LuScVMoC4 [P-6m2, #187] by DFT (PBEsol) -> V/N 11.0 Å³ per atom
Tm3As2S3 [Amm2, #38] by r2SCAN+rVV10 -> V/N 20.0 Å³ per atom